Compound; System; Theory; Remark; Result
m-phase Hf₀.₅Zr₀.₅O₂ (P21/c) with a tellurium content of 3.12% of all cations; fully relaxed Zr₁₆Hf₁₅TeO₆₄ supercell, one special quasi-random structure; r²SCAN+rVV10; -; "mean static permittivity (at fixed strain) 19.1; lowest principal static permittivity (at fixed strain) 15.8; middle principal static permittivity (at fixed strain) 20.2; highest principal static permittivity (at fixed strain) 21.3"
one Ni atom on free-standing monolayer 1H-MoSe2 with a vacancy of one Mo and three of its Se neighbours (cut from the upper face); -; RPBE on r²SCAN+rVV10 geometries; the same calculation in r2SCAN+rVV10 missed its lab check; "binding energy (at its deepest site, against the free atom, positive if bound) 4.45 eV; energy relative to an adatom on the pristine sheet (at its deepest site) -2.19 eV"
BH₃ precursor or gas species adsorbed on hydroxylated anatase TiO₂(001), terminal OH site density 4.7/nm²; intact molecule, surface coverage 0.78 nm^-2; r²SCAN+rVV10; "not checked against measurements; the real surface's reconstruction is left out; at best metastable, as a reacted form is lower in r2SCAN+rVV10"; adsorption energy (against half a free B2H6 molecule) -0.18 eV
amorphous In-Ga-Zn-O (In:Ga:Zn = 4:1:1); In atom (bonded to 6 O at 2.05 to 2.64 Å), quenched structure 4, no defects; LAK on r²SCAN geometries; "such values missed their lab check, which had only other elements; a learned potential made the glass"; quadrupole coupling C_Q of ¹¹⁵In 234 MHz